DFT results

Task: estimate the DD-RSH-CAM result for substitutional P on the Zr site in ordered Hf<sub>0.5</sub>Zr<sub>0.5</sub>O<sub>2</sub> (space group P-1) (atomically ordered alloy) (remark: this method missed its lab check).
Answer: most positive thermodynamically stable charge state 1 e and lowest charge state that is stable -1 e

Task: estimate the DFT-HSE06 result for Ge on Ca's site in CaF2 (space group Fm-3m) (remark: a further charge may be stable).
Answer: most positive thermodynamically stable charge state 2 e and lowest charge state that is stable -4 e